Computed values

HSE gives CsLi₂As (I4₁/amd) a computed band gap of 1.25 eV.
r2SCAN+rVV10 gives Bi2MgO6 (P42/mnm) a computed band gap of 0.13 eV. Measurements on it find a band gap of 1.61 eV (trirutile).
HSE gives MgSc₂ZrO₆ (Ibca) a computed band gap of 5.89 eV.
r2SCAN+rVV10 gives Se₄O₄ (I4) a computed band gap of 1.61 eV.
r2SCAN+rVV10 gives CoGeS4 (P2/m) a computed band gap of 0.21 eV.
r²SCAN predicts that Mn₆IrGe (Fm-3m) has a computed band gap of 0.00 eV.
HSE06+D3 gives Tl4In2TeSe4 (Cmc21) a computed band gap of 1.54 eV.
DD-RSH-CAM with r2SCAN's spin-orbit coupling gives Rb3Y2(AsO4)3 (Ia-3d) a computed band gap of 7.49 eV.
r²SCAN gives PmScSiO₅ (P-1) (remark: 4f levels left out) a computed band gap of 4.68 eV.
r2SCAN+rVV10 predicts that InAlNbSe₅ (P1) has a computed band gap of 0.26 eV.
G0W0 with spin-orbit coupling gives AgSbF8 (P-1) a computed band gap of 4.33 eV.
HSE gives MgTiO2 (R3m) a computed band gap of 1.61 eV.
HSE gives PtMoO₅ (P2₁/c) a computed band gap of 2.14 eV.
r2SCAN+U+rVV10 gives FeSb₃O₆ (P2₁/c) a computed band gap of 2.03 eV.
HSE06 with spin-orbit coupling gives Cu₃NbO₄ (I-42m) a computed band gap of 1.34 eV.
HSE predicts that CdFe2S4 (P-3m1) has a computed band gap of 1.34 eV.